We ran HSE06+D3 on CClF3 (space group #36) (at p = 4 GPa) and found that its longest F–neighbour distance in the first coordination sphere is 1.332 Å and its volume strain εV is -22.60 %.
When LaPdAs (space group P63/mmc) is calculated with rev-vdW-DF2, the atomic volume is 22.7 Å3/atom.